Calculated properties

Mg5ZnO6 (space group Cmmm), 4 GPa; GGA-PBEsol; average electron effective mass 0.33 m0
SnGeTe2 (space group P2_1/m); DFT-LDA (remark: doubtful: the gap is so narrow that the bands may be inverted); average electron effective mass 0.13 m0
K6ZnSe4 (space group P63mc); GGA-PBE; average electron effective mass 0.28 m0
rock-salt zinc oxide (space group Fm-3m), (001) in-plane biaxial strain of +1.6%, no out-of-plane cell relaxation; WC; average electron effective mass 0.17 m0 [experiment: unstrained ZnO (hexagonal (C6v), P63mc): electron mass 0.28 m_e (single crystal)]